Q: What does r2SCAN meta-GGA give for Pt8Al2Ge [C2/m, monoclinic]?
A: The shortest Pt–Ge distance is 2.47 Å and the shortest Pt–Al distance is 2.52 Å.

Task: estimate the r2SCAN meta-GGA result for V2Mn4Ga3C3 [C2/c].
Answer: shortest V–C distance 1.97 Å, shortest Mn–C distance 2.03 Å and shortest Mn–Ga distance 2.63 Å

Q: What does r2SCAN meta-GGA give for CeScSi-type GdTiGe?
A: The shortest Ti–Ge distance is 2.76 Å and the shortest Gd–Ge distance is 3.01 Å.

Task: estimate the r2SCAN meta-GGA result for MgSn4 [I4/mmm, tetragonal].
Answer: NN Sn–Sn separation 2.90 Å and shortest Mg–Sn distance 2.96 Å